First-principles data

| Crystal | Symmetry | Case | Method | Remark | Result | experiment |
|---|---|---|---|---|---|---|
| SrMg2Zn9 | C2/m | neutral Zn vacancy (site 1 of 3), 36-atom supercell, referenced to the pure elements | PET-MAD-S 1.6 (machine-learned potential) | - | formation energy 0.71 eV | - |
| VPt4 | I4/m | (110) surface, 13.0 Å film | r2SCAN+SOC | - | density of states within about 0.2 eV of the Fermi energy 1.119 states/eV per atom | - |
| Po | R-3m | (10-11) surface, 13.1 Å film | HSE12 | - | calculated band gap E_g 0.00 eV | bulk Po (β, simple rhombohedral, R-3m): band gap 0 eV (metallic, no gap) |
| Fe2CoPt | I-4m2 | neutral Fe antisite on the Pt site, supercell of 36 atoms | r2SCAN meta-GGA | - | density of states within about 0.4 eV of the Fermi energy 0.673 states/eV per atom; spin polarization around the Fermi energy -62.13 %; largest atomic spin magnetic moment 3.179 Bohr magnetons | - |
| trirutile NiTa2O6 | - | P dopant on a Ni site, 1-in-4 replacement | r2SCAN meta-GGA | - | cell spin magnetic moment 5 Bohr magnetons; largest atomic spin magnetic moment 1.552 Bohr magnetons | - |
| La5AuSn2 | Pbam | Ge dopant on a Sn site, 1-in-8 replacement | r2SCAN meta-GGA | - | density of states within about 0.4 eV of the Fermi energy 0.883 states/eV per atom | - |
| MnGe2 | Fmmm | - | r2SCAN meta-GGA | - | density of states within about 0.4 eV of the Fermi energy 0.545 states/eV per atom; spin polarization around the Fermi energy -20.64 %; largest atomic spin magnetic moment 3.398 Bohr magnetons | - |
| Ni2CuAl2 | R3m | - | HSE06 hybrid DFT | doubtful: it includes the strain energy of another functional's geometry | enthalpy of formation -0.25 eV atom⁻¹ | - |
| Zr3Cu4Si4 | C2/m | - | TASK | - | density of states within about 0.4 eV of the Fermi energy 0.373 states/eV per atom | - |
| CaYAgIn | F-43m | neutral Ag-on-Ca antisite, 32-atom cell | HSE06 hybrid DFT | - | density of states within about 0.4 eV of the Fermi energy 0.413 states/eV per atom | - |
| MnCo2Sn | Fm-3m | As substituting for Co, 1 in 16 | r2SCAN meta-GGA | - | substitution energy 1.55 eV | - |
| tiemannite (HgSe) | - | Li dopant on a Hg site, doped with 6.25% lithium | r2SCAN meta-GGA | - | cell parameter a 6.153 angstrom; ⟨d⟩ from the doped site to its 4 NNs 2.534 angstrom; lattice volume change on a per-atom basis -1.879 % | - |